Simulation summary

Formula  Symmetry  Case  Method  Remark  Midgap formation energy [eV]
tetragonal ordered GaSb0.5P0.5  I-42d, #122  Sb_Ga defect, in the growth that favours it most  r2SCAN with HSE06 band edges  further charges may be stable  2.00
monoclinic InSb2S4Cl  C2/m, #12  Cl_S defect, site 4i at 0.29 0 0.65, in the growth that favours it most  r2SCAN+rVV10 with HSE06 band edges  further charges may be stable  -0.06